formula & space group & system & method & result \\
\hline
triclinic calcium vanadium oxide Ca$_{2}$V$_{2}$O$_{7}$ & #2 & - & r2SCAN & V–O nearest-neighbor distance 1.65 angstrom; Ca–O nearest-neighbor distance 2.31 angstrom \\
rhombohedral GaLaO$_{3}$ (10$\bar{1}$4) surface & - & outermost layer O, subsurface LaGaO & r2SCAN & E$_{surf}$ 1.24 J/m2 \\